Computed values

When the reaction OH* + nPrCOOH → C4H7O2* + H2O (nPrCOOH = butanoic acid) on non-crystalline HfO2 with 6.7 surface OH groups per square nanometer (at a gas pressure of 10 Pa, in a 1.19 nm² simulation cell) is calculated with transition-state theory on ωB97M-V//r2SCAN+rVV10 (remark: not checked against measurements; an upper limit; one patch of a glass that a learned potential made; other bonds change too; with estimated vibrations), the Arrhenius activation energy of the gaseous product's desorption step, 250 °C is 0.98 eV and the base-10 logarithm of the product desorption rate constant in s⁻¹ at 250 °C is 6.9.

We ran transition-state theory on HSE06-D3(BJ)//r2SCAN+rVV10 on the reaction O-H* + SiMe3Cl → O-SiMe3* + HCl (SiMe3Cl = chlorotrimethylsilane) on non-crystalline SiO2 with 4.1 surface OH groups per square nanometer (at a gas pressure of 10 Pa, in a 1.45 nm² simulation cell) (remark: not checked against measurements; one patch of a glass that a learned potential made; the slab has a lower form) and found that its Arrhenius activation energy of the gaseous product's desorption step, 250 °C is 0.28 eV and its base-10 logarithm of the product desorption rate constant in s⁻¹ at 250 °C is 12.7.

We ran transition-state theory on HSE06-D3(BJ)//r2SCAN+rVV10 on the reaction C2H5S* + H* → EtSH at a full inhibitor layer of ethanethiol (bound by EtSH + OH* → C2H5S* + H2O; 4.5 per nm²) on non-crystalline Al2O3 with 7.2 surface OH groups per square nanometer (simulation cell cross-section 1.11 nm²) (remark: r2SCAN+rVV10 missed its lab check on layers' densities and losses; one patch of a glass that a learned potential made; the slab has a lower form; with estimated vibrations) and found that its Arrhenius activation energy of the gaseous product's desorption step, 250 °C is 1.04 eV and its base-10 logarithm of the product desorption rate constant in s⁻¹ at 250 °C is 7.3.

We ran transition-state theory on optB88-vdW//r2SCAN+rVV10 on the reaction C2H3O2* + H* → AcOH at a full inhibitor layer of acetic acid (bound by AcOH + NH2* → C2H3O2* + NH3; 4.3 per nm²) on non-crystalline Si3N4 with 4.3 surface NH2 and 4.3 surface NH per square nanometer (simulation cell cross-section 1.16 nm²) (remark: r2SCAN+rVV10 missed its lab check on layers' densities and losses; its edge-sharing tetrahedra may be unusually reactive; one patch of a glass that a learned potential made; the slab has a lower form) and found that its Arrhenius activation energy of the gaseous product's desorption step, 250 °C is 2.05 eV and its base-10 logarithm of the product desorption rate constant in s⁻¹ at 250 °C is -1.4.

When the reaction C2H5S* + H2 → EtSH + H* at a full inhibitor layer of ethanethiol (bound by EtSH → C2H5S* + ½ H2; 5.9 per nm²) on clean Mo(110) (at a gas pressure of 10 Pa, in a 1.54 nm² simulation cell) is calculated with transition-state theory on r2SCAN+rVV10 (remark: this method missed its lab check on layers' densities and losses; with estimated vibrations), the Arrhenius activation energy of the gaseous product's desorption step, 250 °C is 0.74 eV, the log10 of the attempt frequency for desorption of the volatile product in s⁻¹ at 250 °C is 18.1 and the base-10 logarithm of the product desorption rate constant in s⁻¹ at 250 °C is 10.9.

We ran transition-state theory on HSE06-D3(BJ)//r2SCAN+rVV10 on the reaction C4H9S* + H2 → BuSH + H* at a full inhibitor layer of butanethiol (bound by BuSH + OH* → C4H9S* + H2O; 3.0 per nm²) on hydroxylated m-ZrO2(-111) surface (4.5 bridging OH/nm²) (at a gas pressure of 10 Pa, in a 1.33 nm² simulation cell) (remark: r2SCAN+rVV10 missed its lab check on layers' densities and losses; the reference surface relaxed to a lower form; the surface rearranged as it relaxed) and found that its Arrhenius activation energy of the gaseous product's desorption step, 250 °C is 1.20 eV and its base-10 logarithm of the product desorption rate constant in s⁻¹ at 250 °C is 6.0.

When the reaction O-H* + Hf(NMe2)4 → O-Hf(NMe2)3* + HNMe2 (Hf(NMe2)4 = tetrakis(dimethylamido)hafnium) on non-crystalline TiO2 with 4.1 surface OH groups per square nanometer (at a gas pressure of 10 Pa, in a 1.46 nm² simulation cell) is calculated with transition-state theory on optB88-vdW//r2SCAN+rVV10 (remark: not checked against measurements; one patch of a glass that a learned potential made), the Arrhenius activation energy of the gaseous product's desorption step, 250 °C is 1.27 eV and the base-10 logarithm of the product desorption rate constant in s⁻¹ at 250 °C is 5.7.

We ran transition-state theory on optB88-vdW//r2SCAN+rVV10 on the reaction O-H* + Hf(NMe2)4 → O-Hf(NMe2)3* + HNMe2 (Hf(NMe2)4 = tetrakis(dimethylamido)hafnium) on non-crystalline InGaZnO4 with 6.9 surface OH groups per square nanometer (at a gas pressure of 10 Pa, in a 1.16 nm² simulation cell) (remark: not checked against measurements; a lower, reacted state exists; one patch of a glass that a learned potential made; the slab has a lower form) and found that its Arrhenius activation energy of the gaseous product's desorption step, 250 °C is 0.84 eV and its base-10 logarithm of the product desorption rate constant in s⁻¹ at 250 °C is 10.6.